First-principles data

1. a free-standing (100) film of 6 cation layers cut from tetragonal (P42/nmc) Hf0.5Zr0.5O2, indexed on a 3.6 × 3.6 × 5.2 Å cell, Hf and Zr in alternate planes, bare: r²SCAN on r²SCAN+rVV10 geometries (remark: not checked against measurements) ΔE_bulk of the parent phase relative to the m-phase (P21/c) 113.7 meV per cation
2. unsupported 3-cation-layer (100) slab cleaved from ferroelectric o-ZrO₂ (Pca21), polar axis ∥ c, adsorbate-free: LDA on r²SCAN+rVV10 geometries (remark: not checked against measurements) ΔE_bulk of the parent phase relative to the m-phase (P21/c) 40.1 meV per cation
3. freestanding (001)-oriented tetragonal HfO₂ (P42/nmc) thin film with a thickness of 8 cation layers, hkl in the 3.6 × 3.6 × 5.2 Å cell setting, O → 2 F substitution at a coverage of 2 per 25 Å² on each surface: r²SCAN on r²SCAN+rVV10 geometries (remark: not checked against measurements) ΔE_bulk of the parent phase relative to the m-phase (P21/c) 147.5 meV per cation